Formula & Space group & Case & Functional & Remark & Result \\
\hline
ScNbSi & P4/nmm & (100) face, film thickness 7.7 Å & r2SCAN & - & work function Φ 3.71 eV \\
Cu₂HgSiS₄ & Pmn2₁ & - & GW (G0W0 from PBE) & - & calculated band gap 1.15 eV \\
LaPdTl & P31m & neutral N interstitial, 27-atom cell, from the pure elements & r2SCAN+SOC & doubtful: it includes the strain energy of another functional's geometry & ΔEf -0.65 eV \\
SrWO4 & C2/c & Al substituting for W, 1 in 4 & PBEsol+SOC & - & total magnetic moment per cell 2.999 μB; maximum local spin moment 0.557 μB; max. abs. orbital moment on a single atom 0.004 μB \\
VNiGa & P63/mmc & - & PBEsol & - & lowest optical phonon frequency at Γ (imaginary shown as negative) 80.13 cm^-1 \\
Ta2CrC3 & P-3m1 & neutral Cr vacancy, 48-atom cell & r2SCAN & - & average displacement of first-nearest-neighbor atoms away from the defect site 0.048 Å; maximum host-atom displacement 0.093 Å \\
Ga₃Al₄N₇ & C2/m & - & HSE06 & - & calculated largest energy gap near the Fermi level 3.557 eV; calculated gap between the highest occupied and lowest unoccupied levels 3.557 eV \\
Ag₅Al₇ & Cmmm & substitutional Sn impurity at the Al site (next to 7 Ag and 5 Al), 7.14% Sn doping & r2SCAN & - & DOS near EF (about ±0.4 eV) 0.307 states/eV per atom \\
Nb₂MoTe₆ & C2/m & - & r2SCAN+D3(BJ) & - & mean interlayer distance 6.929 Å \\
Hf2Ni2Au & P4/mbm & - & LDA & - & DOS near EF (about ±0.2 eV) 0.569 states/eV per atom \\
Y₂Ni₆B & Fm-3m & (111) face, film thickness 13.4 Å & WC & doubtful: the average over energy may be far from the value at the Fermi level itself, and can even change the other way & DOS near EF (about ±0.2 eV) 0.522 states/eV per atom \\
FeCoNi₃ & I4mm & - & PBEsol & - & formation enthalpy -0.01 eV atom⁻¹ \\
InGaTe3 & Cc & (010) surface, 12.8 Å film & HSE06 & - & CBM depth below vacuum 4.10 eV \\
CaPtH₄ & Immm & (100) face, film thickness 11.6 Å & HISS & - & calculated band gap 2.67 eV \\
TaW₂SnS₈ & - & substitutional Cl impurity at the S site (next to 3 W) in a sheet, sublattice concentration 1/32 & SevenNet-0 (machine-learned potential) & - & substitutional energy 0.18 eV \\
TiSi₂C₃ & Imm2 & (010) face, film thickness 9.6 Å & HSE06 & - & calculated band gap 0.97 eV \\
Be₂Zn₃SSe₄ & I-4m2 & substitutional As impurity at the S site, sublattice concentration 1/5 & SevenNet-0 (machine-learned potential) & - & substitutional energy 1.69 eV \\
Co₂WSi₂ & I4/mmm & substitutional Ti impurity at the W site, sublattice concentration 1/5 & PET-OMat-S (machine-learned potential) & - & substitutional energy -2.41 eV \\
ordered ScTe₀.₅Se₀.₅ & P6₃/mmc & (11-20) face, film thickness 5.8 Å & r2SCAN & - & surface formation energy 0.85 J/m^2 \\
Sr₃CoZnO₆ & R-3c & substitutional Al impurity at the Zn site, sublattice concentration 1/4 & PBEsol & doubtful & spin polarization P close to the Fermi level -70.06 %; total magnetic moment per cell 3 μB \\
La₂Ni₂GeSi & P-6m2 & (11-20) face, film thickness 6.1 Å & PBEsol & - & work function Φ 3.48 eV \\
UBi₂O₆ & P-3m1 & (11-20) face, film thickness 5.8 Å & HSEsol & - & calculated Eg (direct) 3.580 eV \\
Cs₂NaLiSe₂ & P-4m2 & - & r2SCAN & - & elastic tensor component C44 6.65 GPa; ν_VRH 0.299; longitudinal sound speed in the polycrystalline material 2.910 km s⁻¹; aggregate shear-wave velocity VS 1.558 km s⁻¹; elastic Debye temperature θD 163.6 K \\
Y8Ti & I4/mmm & - & LDA & - & DOS near EF (about ±0.2 eV) 1.559 states/eV per atom \\
YSi₃ & I4/mmm & substitutional Ti impurity at the Y site (17-fold site), sublattice concentration 1/8 & r2SCAN & - & lattice constant a 7.178 Å; c lattice constant 10.70 Å; average distance from the dopant site to its 17 nearest neighbors 3.183 Å; relative change in volume per atom -2.366 % \\
GeP & R-3m & ultrathin sheet, N = 3 layers & LDA & - & VBM depth below vacuum 4.88 eV \\
BaCaZn2Sn2 & C2/m & - & PET-OMat-S (machine-learned potential) & - & volume 28.0 Å^3/atom \\
Ta3Ru4Al & R-3m & (11-20) surface, 8.7 Å film & r2SCAN & - & average nearest-neighbor distance ⟨dNN⟩ 2.596 Å; slab thickness between the outermost nuclei 6.791 Å; minimum nearest-neighbour distance 2.503 Å \\
Ti8C2N3 & C2/m & - & PET-OMAD-S (machine-learned potential) & - & formation enthalpy -1.35 eV atom⁻¹ \\
Mg4IrCu2 & R-3m & (0001) surface, 7.0 Å film & TASK & - & work function Φ 2.86 eV \\
Ca₂InGaPN & Imm2 & - & MGGAC & - & DOS near EF (about ±0.4 eV) 0.168 states/eV per atom \\
MgYPt₂ & Fm-3m & neutral Pt vacancy, calculated in a cell of 32 atoms & r2SCAN+D3(BJ)+SOC & - & DOS near EF (about ±0.4 eV) 0.441 states/eV per atom \\